PBE run on 1T-PtTe2 (11-20), film 6.1 angstroms in thickness finished: surface energy γ = 0.7 J/m^2
PBEsol run on ZnMg3F8 (C2/m, no. 12) finished: isotropic shear modulus μ (Hill approximation) = 46.29 GPa, VRH-averaged elastic modulus E = 120.8 GPa
PBEsol run on L12 NiFe3 (111), film 6.1 angstroms in thickness finished: N(E) within ~0.2 eV of E_F = 1.152 states/eV per atom, DOS spin polarization near E_F = -56.97 %, largest local magnetic moment (spin contribution) = 2.612 μB
HSE06@PBE run on fluorite-type SrF2 (311), film 8.8 angstroms in thickness finished: computed band gap = 7.1 eV
optB88-vdW run on Al3Cu2Ag (100) (C2, no. 5), film 6.8 angstroms in thickness finished: electron work function = 4.4 eV
PBE run on InBi2SbS2Te4, nanosheet (remark: doubtful) finished: ionization energy = 5.2 eV
r2SCAN run on PbZrBa2O6 (Fm-3m, no. 225), La_Ba defect, 1 out of 8 (remark: doubtful: the moment doesn't fit the electron count, so bands are partly filled on this k-mesh) finished: net spin magnetisation per cell = 0.630 μB, largest local magnetic moment (spin contribution) = 0.046 μB
MACE-MPA-0 (machine-learned potential) run on AlTa3C2 MAX phase, O_C defect, 1 out of 16 finished: ΔE_sub = -1.1 eV
PBEsol run on NiYSb (F-43m, no. 216), Ne_i[0] defect, supercell of 24 atoms finished: computed largest gap near E_F = 0.227 eV, computed electronic gap between occupied and empty levels = 0.227 eV
PBE run on WCoP (001) (Pnma, no. 62), film 13.5 angstroms in thickness finished: N(E) within ~0.2 eV of E_F = 0.683 states/eV per atom
rev-vdW-DF2 run on MoSeTe (P-6m2), Cr substituting for Mo (next to 6 Se), 1 in 8 (remark: doubtful) finished: cell length a = 3.408 angstrom, unit-cell edge length c = 13.49 angstrom, average bond length at the dopant site (6 nearest neighbors) = 2.491 angstrom, change in cell volume per atom = -0.833 %
r2SCAN run on Al3Pt2 (P-3m1, no. 164), Vac_Pt[0] defect, supercell of 30 atoms (remark: doubtful) finished: N(E) within ~0.4 eV of E_F = 0.209 states/eV per atom